DFT results

[r²SCAN] YRhAl5 in P4/mmm, Cd substituting for Al (12-fold site), 10% Cd: density of states within about 0.4 eV of the Fermi level = 0.264 states/eV per atom
[r2SCAN+D3(BJ)] La4Ti3O12 in R-3, Bi incorporated on the Ti sublattice (BiTi) (site 2 of 2), 1 out of 6: net spin moment of the cell = 1 μB, largest spin moment on one atom = 0.186 μB
[LAK] SrMgGa in Pnma: density of states within about 0.4 eV of the Fermi level = 0.632 states/eV per atom
[optB86b-vdW] ScTiN in Pnma, (100) slab, t_film = 10.6 Å (remark: doubtful: the cells may differ in a second way, such as a distortion that only some of them made, so their differences needn't come from the stated change): density of states within about 0.2 eV of the Fermi level = 0.846 states/eV per atom
[r2SCAN+D3(BJ)] In3Te4 in R-3m, S incorporated on the Te sublattice (STe) (3-fold site), 1 out of 16: substitution energy = -0.46 eV
[HSE06] Ni4Au2Cu2Ag in Cm (remark: doubtful: it includes the strain energy of another functional's geometry): formation energy = 0.01 eV per atom
[r²SCAN] Sc3CuZn3Si2 in P-62m, (10-10) slab, t_film = 5.5 Å: mean distance to the nearest neighbour = 2.575 Å, distance between the film's outermost nuclei = 4.474 Å, shortest distance between two atoms = 2.516 Å
[r²SCAN] ordered TaW0.5Mo0.5 in P4mm, (110) slab, t_film = 4.5 Å: work function = 4.62 eV